Simulation summary

| Compound | System | Functional | Remark | Result |
|---|---|---|---|---|
| hydrogen interstitial in the subsurface region of Cu(110) | energetically most favourable site up to 2.15 Å into the slab, at 1.8 H atoms per square nanometre | BEEF-vdW on rescaled rev-vdW-DF2 geometries | the same calculation in rev-vdW-DF2 missed its lab check on pure metals | absorption energy (H taken from gaseous ½ H2, negative if exothermic) 0.62 eV; energy relative to H on the surface 0.51 eV |
| subsurface interstitial F under the Al-terminated γ-TiAl(110) surface | indices of the four-atom cell, 1.5 F atoms/nm², most stable site up to 2.15 Å deep | RPBE on rescaled rev-vdW-DF2 geometries | the same calculation in rev-vdW-DF2 missed its lab check on pure metals | absorption energy (F taken from gaseous HF minus ½ H2, negative if exothermic) 1.13 eV; energy relative to F on the surface 2.40 eV |
| subsurface interstitial N under the stepped Mo(321) surface | 1.8 N atoms/nm², most stable site 2.15 to 4.3 Å deep | RPBE on rescaled rev-vdW-DF2 geometries | the same calculation in rev-vdW-DF2 missed its lab check on pure metals | absorption energy (N taken from gaseous NH3 minus 3/2 H2, negative if exothermic) 1.65 eV; energy relative to N on the surface 1.98 eV |
| carbon interstitial in the subsurface region of Ru(0001) | C coverage of 1.7 atoms/nm², most favorable site 2.15 to 4.3 Å beneath the surface | BEEF-vdW on rescaled rev-vdW-DF2 geometries | the same calculation in rev-vdW-DF2 missed its lab check on pure metals | absorption energy (C taken from gaseous CH4 minus 2 H2, negative if exothermic) 2.88 eV; energy relative to C on the surface 1.63 eV |
| subsurface H_i beneath Ni/Si-terminated NiSi(010) | axes b < a < c, 1.7 H atoms/nm², most stable site 2.15 to 4.3 Å deep | r²SCAN+rVV10 on rescaled rev-vdW-DF2 geometries | the same calculation in rev-vdW-DF2 missed its lab check on pure metals | absorption energy (H taken from gaseous ½ H2, negative if exothermic) 0.92 eV; energy relative to H on the surface 1.44 eV |
| interstitial S atom beneath the tetragonal MoSi₂(112) surface with Si termination | S coverage of 1.2 atoms/nm², most favorable site 2.15 to 4.3 Å beneath the surface | RPBE on rescaled rev-vdW-DF2 geometries | the same calculation in rev-vdW-DF2 missed its lab check on pure metals; metastable, as a structure with a displaced host atom lies over 1 eV lower | absorption energy (S taken from gaseous H2S minus H2, negative if exothermic) 5.60 eV; energy relative to S on the surface 6.53 eV |
| subsurface interstitial H under the Al/Sc-terminated Al3Sc(111) surface | 1.1 H atoms/nm², most stable site 2.15 to 4.3 Å deep | rev-vdW-DF2 | this method missed its lab check on pure metals | absorption energy (H taken from gaseous ½ H2, negative if exothermic) 0.41 eV; energy relative to H on the surface 0.87 eV |
| phosphorus interstitial in the subsurface region of Ir(111) | P coverage of 1.7 atoms/nm², most favorable site 2.15 to 4.3 Å beneath the surface | BEEF-vdW on rescaled rev-vdW-DF2 geometries | the same calculation in rev-vdW-DF2 missed its lab check on pure metals; a host atom moved far off its site | absorption energy (P taken from gaseous PH3 minus 3/2 H2, negative if exothermic) 2.33 eV; energy relative to P on the surface 4.52 eV |